Task: estimate the r2SCAN+rVV10 result for K2Pa2PuSe6 [C2/m].
Answer: DOS at the Fermi level (SOC included) 0.52 per eV per atom

Task: estimate the r²SCAN result for Hf6P2N [C2/m].
Answer: DOS at the Fermi level (SOC included) 0.43 per eV per atom and atomization energy per atom with SOC 6.48 eV per atom

Task: estimate the r2SCAN+rVV10 result for SrSn2Bi [P4/mmm].
Answer: DOS at the Fermi level (SOC included) 0.62 per eV per atom

Q: What does r²SCAN give for CoRuTe4 [P21/c]?
A: The DOS at the Fermi level (SOC included) is 0.32 per eV per atom.